formula	symmetry	functional	remark	energy of mixing from Sr2CaAl7 and Sr2CdAl7 in the P-4m2 structure [meV/atom]
Sr₄CaCdAl₁₄	I4̄2m, no. 121	vdW-DF	doubtful: it includes the strain energy of another functional's geometry	9.361